Calculations on the complex formed by F incorporated on the N sublattice and F incorporated on the N sublattice in hexagonal GaN (charge +1, spin 1/2, about C1 symmetry, nucleus: Ga with 3 N at 1.97 to 1.99 Å and 1 Ga at 2.51 Å, 3.13 Å from the atom with the most spin) with HSE06 (remark: this charge is never the stable one; the isotropic part lacks core polarization) yield a gallium-69 hyperfine parameter along the principal axis of weakest coupling of 54.0 MHz, an intermediate-magnitude principal value of the ⁶⁹Ga hyperfine tensor of 64.9 MHz and a gallium-69 hyperfine parameter along the principal axis of strongest coupling of 123 MHz.